{"compound": "Zr₄Se₄TeS₃", "system": "2D sheet", "method": "r2SCAN", "calculated smallest direct gap [eV]": 0.606}
{"compound": "VSnS₂Se₂", "space_group": "#187", "method": "LDA", "calculated band-gap energy [eV]": 0.00}